First-principles data

SiMe2(NMe2)2 adsorbed on bare amorphous InGaZnO4, coverage 0.86 per nm², intact
functional: ωB97M-V//r2SCAN+rVV10
remark: not checked against measurements; one small patch, and a learned potential made the glass
adsorbate binding energy E_b (more negative = stronger binding): -2.24 eV

silanol-terminated SiO2 (α-cristobalite, (101) face) with 4.9 single ≡Si–OH sites per nm², surface O atom (bonded to Si, and to Si of the adsorbate; 0.4 Å below the adsorbate-free surface's top heavy atom) beside the adsorbed product of the step O-H* + Si(OEt)4 → O-Si(OEt)3* + EtOH, adsorbate coverage of 0.61 per nm²
functional: r2SCAN ΔSCF on r2SCAN+rVV10 geometries
remark: its lab check passed, but had no case like this; the product may have lower forms
O 1s BE (vs. E_vac of the adsorbate-free surface, one-point calibration to experiment): 538.03 eV
O 1s BE shift from the substrate signal: 0.06 eV
O 1s XPS shift due to initial-state effects, measured from the substrate's own peak: 0.09 eV
screening component of the substrate-referenced oxygen 1s binding-energy shift: -0.03 eV